* lithium nickel dioxide (I4_1/amd), (001)-oriented surface, 8.3 Å thick film: GGA-PBE surface energy 1.17 J/m2
* hcp Re (P63/mmc), (11-20) surface, 6.9 Å film: r²SCAN (remark: doubtful: it includes the strain energy of another functional's geometry) surface energy 3.37 J/m2
* Ru5Si3 (Pbam), (100)-oriented surface, 5.2 Å thick film: BLYP (remark: doubtful: it includes the strain energy of another functional's geometry) surface energy 1.77 J/m2
* Li3Al2GaO6 (C2/m), (010)-oriented surface, 4.3 Å thick film: r²SCAN surface energy 2.36 J/m2
* C54 titanium disilicide (Fddd), (001)-oriented surface, 4.2 Å thick film: PW91 (remark: doubtful: it includes the strain energy of another functional's geometry) surface energy 1.76 J/m2
* PbSnO2 (Imma), (110)-oriented surface, 7.9 Å thick film: DFT-LDA (remark: doubtful: it includes the strain energy of another functional's geometry) surface energy 0.56 J/m2
* Cu2ZrP2 (P-3m1), (0001)-oriented surface, 6.1 Å thick film: GGA-PBEsol surface energy 0.82 J/m2
* anatase (titanium(IV) oxide), (110)-oriented surface, 6.7 Å thick film: GGA-PBE surface energy 1.22 J/m2; vs measured: TiO2 (anatase, I41/amd): mean surface energy 0.7 J/m²
* wurtzite aluminium nitride (P6_3mc), (11-20)-oriented surface, 4.7 Å thick film: MACE-MPA-0 (machine-learned potential) surface energy 2.23 J/m2
* Pb3GeSn2 (Imm2), (010) surface, 13.9 Å film: r²SCAN (remark: doubtful: it includes the strain energy of another functional's geometry) surface energy 0.53 J/m2
* marcasite ferrous disulfide, (010)-oriented surface, 5.4 Å thick film: PET-OMAD-S (machine-learned potential) surface energy 1.41 J/m2
* VMoAs2 (P-3m1), (10-10)-oriented surface, 8.6 Å thick film: GGA-PBE surface energy 1.32 J/m2
* ZnLa2P2Te (P-6m2), (11-20) surface, 4.6 Å film: RPBE (remark: doubtful: it includes the strain energy of another functional's geometry) surface energy 0.47 J/m2
* RuNiSi4 (C2/m), (100)-oriented surface, 6.3 Å thick film: GGA-PBE surface energy 1.18 J/m2
* ordered Ta0.5Nb0.5P (Pc), (010)-oriented surface, 4.7 Å thick film: MACE-MPA-0+D3(BJ) (machine-learned potential) surface energy 2.63 J/m2
* chalcopyrite silver gallium disulfide (I-42d), (110)-oriented surface, 10.2 Å thick film: PBE+D3(BJ) (remark: doubtful: it includes the strain energy of another functional's geometry) surface energy 0.57 J/m2